[r2SCAN meta-GGA] PdZnIn (Cmcm): Vzz(Pd) = -2.16 ×10²¹ V/m², (Vxx − Vyy)/Vzz at the Pd site = 0.11, absolute value of eQV_zz/h at the palladium nucleus = 34.4 MHz, highest ν_NQR(Pd) = 10.3 MHz, Vzz(Zn) = 8.48 ×10²¹ V/m², (Vxx − Vyy)/Vzz at the Zn site = 0.32
[r2SCAN meta-GGA] Sr₄ZnAl₃ (Pmm2, #25): Vzz(Zn) = -7.53 ×10²¹ V/m², (Vxx − Vyy)/Vzz at the Zn site = 0.15, absolute value of eQV_zz/h at the zinc nucleus = 22.2 MHz, highest ν_NQR(Zn) = 6.64 MHz
[r2SCAN meta-GGA] SmCo₃B₂ (P6/mmm, #191): Vzz(Co) = -3.32 ×10²¹ V/m², (Vxx − Vyy)/Vzz at the Co site = 0.95, absolute value of eQV_zz/h at the cobalt nucleus = 33.7 MHz, highest ν_NQR(Co) = 6.51 MHz, Vzz(B) = -0.15 ×10²¹ V/m², (Vxx − Vyy)/Vzz at the B site = 0.20
[r²SCAN+U+rVV10] KLiMnBr₆ (P312, #149): Vzz(Br) = 42.7 ×10²¹ V/m², (Vxx − Vyy)/Vzz at the Br site = 0.16, absolute value of eQV_zz/h at the bromine nucleus = 318 MHz, highest ν_NQR(Br) = 160 MHz
[r²SCAN+rVV10] CuHgSI (Pna2₁, #33): Vzz(Cu) = -2.93 ×10²¹ V/m², (Vxx − Vyy)/Vzz at the Cu site = 0.98, absolute value of eQV_zz/h at the copper nucleus = 15.6 MHz, highest ν_NQR(Cu) = 8.94 MHz, Vzz(S) = -9.98 ×10²¹ V/m², (Vxx − Vyy)/Vzz at the S site = 0.32
[r2SCAN meta-GGA] LaCoSn₃ (Cmmm, #65): Vzz(La) = -2.58 ×10²¹ V/m², (Vxx − Vyy)/Vzz at the La site = 0.80, absolute value of eQV_zz/h at the lanthanum nucleus = 12.8 MHz, highest ν_NQR(La) = 2.57 MHz, Vzz(Co) = -3.11 ×10²¹ V/m², (Vxx − Vyy)/Vzz at the Co site = 0.16
[r2SCAN meta-GGA] PrMn₂Ge₂ (I4/mmm, #139): Vzz(Mn) = -0.13 ×10²¹ V/m², (Vxx − Vyy)/Vzz at the Mn site = 0.96, absolute value of eQV_zz/h at the manganese nucleus = 1.03 MHz, highest ν_NQR(Mn) = 0.273 MHz, Vzz(Ge) = 10.8 ×10²¹ V/m², (Vxx − Vyy)/Vzz at the Ge site = 0.00
[r2SCAN meta-GGA] Ba6RhAu2S (R3): Vzz(Rh) = -0.15 ×10²¹ V/m², (Vxx − Vyy)/Vzz at the Rh site = 0.00, Vzz(S) = -0.25 ×10²¹ V/m², (Vxx − Vyy)/Vzz at the S site = 0.00, absolute value of eQV_zz/h at the sulfur nucleus = 0.424 MHz, highest ν_NQR(S) = 0.212 MHz
[r2SCAN meta-GGA] Ca₂MgRh₄Ga₃ (P4̄m2, #115): Vzz(Ca) = 0.10 ×10²¹ V/m², (Vxx − Vyy)/Vzz at the Ca site = 0.57, absolute value of eQV_zz/h at the calcium nucleus = 0.097 MHz, highest ν_NQR(Ca) = 0.020 MHz, Vzz(Mg) = 0.37 ×10²¹ V/m², (Vxx − Vyy)/Vzz at the Mg site = 0.00
[r2SCAN meta-GGA] IrPtP (P2₁/c, #14): Vzz(P) = -2.94 ×10²¹ V/m², (Vxx − Vyy)/Vzz at the P site = 0.69
[r²SCAN+rVV10] C₁₀H₁₈BF₃NO₃PS (P1̄, #2): Vzz(N) = 2.88 ×10²¹ V/m², (Vxx − Vyy)/Vzz at the N site = 0.11, absolute value of eQV_zz/h at the nitrogen nucleus = 1.42 MHz, highest ν_NQR(N) = 1.11 MHz, Vzz(S) = 3.25 ×10²¹ V/m², (Vxx − Vyy)/Vzz at the S site = 0.29
[r2SCAN meta-GGA] BaSr2(AsO4)2 (R-3m): Vzz(Ba) = -21.9 ×10²¹ V/m², (Vxx − Vyy)/Vzz at the Ba site = 0.00, absolute value of eQV_zz/h at the barium nucleus = 125 MHz, highest ν_NQR(Ba) = 62.4 MHz, Vzz(Sr) = -5.09 ×10²¹ V/m², (Vxx − Vyy)/Vzz at the Sr site = 0.00
[r2SCAN meta-GGA] YbMgF₄ (C2/c, #15): Vzz(Mg) = -0.94 ×10²¹ V/m², (Vxx − Vyy)/Vzz at the Mg site = 0.82, absolute value of eQV_zz/h at the magnesium nucleus = 4.50 MHz, highest ν_NQR(Mg) = 1.23 MHz
[r²SCAN+rVV10] Sr₃InN (C2/m, #12): Vzz(In) = -11.0 ×10²¹ V/m², (Vxx − Vyy)/Vzz at the In site = 0.34, absolute value of eQV_zz/h at the indium nucleus = 206 MHz, highest ν_NQR(In) = 34.0 MHz, Vzz(N) = 1.19 ×10²¹ V/m², (Vxx − Vyy)/Vzz at the N site = 0.17
[r2SCAN meta-GGA] SrAuSn₂ (Cmcm, #63): Vzz(Sr) = 2.19 ×10²¹ V/m², (Vxx − Vyy)/Vzz at the Sr site = 0.84, absolute value of eQV_zz/h at the strontium nucleus = 16.1 MHz, highest ν_NQR(Sr) = 2.53 MHz
[r2SCAN meta-GGA] SmNi4Si (Cmmm): Vzz(Si) = 2.44 ×10²¹ V/m², (Vxx − Vyy)/Vzz at the Si site = 0.08
[r2SCAN meta-GGA] NaAg₂InF₈ (I422, #97): Vzz(In) = 2.28 ×10²¹ V/m², (Vxx − Vyy)/Vzz at the In site = 0.00, absolute value of eQV_zz/h at the indium nucleus = 42.6 MHz, highest ν_NQR(In) = 7.09 MHz, Vzz(F) = 9.83 ×10²¹ V/m², (Vxx − Vyy)/Vzz at the F site = 0.52
[r2SCAN meta-GGA] Sr₂IrC (I4̄2d, #122): Vzz(Sr) = -15.9 ×10²¹ V/m², (Vxx − Vyy)/Vzz at the Sr site = 0.17, absolute value of eQV_zz/h at the strontium nucleus = 117 MHz, highest ν_NQR(Sr) = 19.5 MHz, Vzz(C) = -5.74 ×10²¹ V/m², (Vxx − Vyy)/Vzz at the C site = 0.00
[r2SCAN meta-GGA] Fe₂Pd₈Te (C2/m, #12): Vzz(Fe) = -1.60 ×10²¹ V/m², (Vxx − Vyy)/Vzz at the Fe site = 0.32, Vzz(Te) = 7.18 ×10²¹ V/m², (Vxx − Vyy)/Vzz at the Te site = 0.42
[r²SCAN+rVV10] antiperovskite Rb₃AuO: Vzz(Rb) = -19.9 ×10²¹ V/m², (Vxx − Vyy)/Vzz at the Rb site = 0.00, absolute value of eQV_zz/h at the rubidium nucleus = 64.4 MHz, highest ν_NQR(Rb) = 32.2 MHz, Vzz(Au) = 0.00 ×10²¹ V/m², Vzz(O) = 0.00 ×10²¹ V/m²
[r2SCAN meta-GGA] Ca₂Ir₂Zn₃ (C2/m, #12): Vzz(Ca) = -3.99 ×10²¹ V/m², (Vxx − Vyy)/Vzz at the Ca site = 0.60, absolute value of eQV_zz/h at the calcium nucleus = 3.94 MHz, highest ν_NQR(Ca) = 0.811 MHz
[r²SCAN+rVV10] La₆Mg₂ON (Fm3̄m, #225): Vzz(La) = -20.2 ×10²¹ V/m², (Vxx − Vyy)/Vzz at the La site = 0.00, absolute value of eQV_zz/h at the lanthanum nucleus = 101 MHz, highest ν_NQR(La) = 21.6 MHz, Vzz(Mg) = 0.00 ×10²¹ V/m², Vzz(O) = 0.00 ×10²¹ V/m²
[r2SCAN meta-GGA] SrZn2GaSi (Imm2): Vzz(Sr) = 2.55 ×10²¹ V/m², (Vxx − Vyy)/Vzz at the Sr site = 0.14, absolute value of eQV_zz/h at the strontium nucleus = 18.8 MHz, highest ν_NQR(Sr) = 3.13 MHz, Vzz(Ga) = -5.83 ×10²¹ V/m², (Vxx − Vyy)/Vzz at the Ga site = 0.26
[r²SCAN+rVV10] C20H16Cd2N10O16 (P-1): Vzz(Cd) = -6.60 ×10²¹ V/m², (Vxx − Vyy)/Vzz at the Cd site = 0.66